Na on Al's site in V2AlC (P63/mmc) was studied in r2SCAN, where its Na site moment, m(Na) equals 0 μ_B, its relaxation volume equals 6.6 Å3, its shortest Na-V interatomic distance equals 2.78 Å and its shortest Na-Al interatomic distance equals 2.89 Å.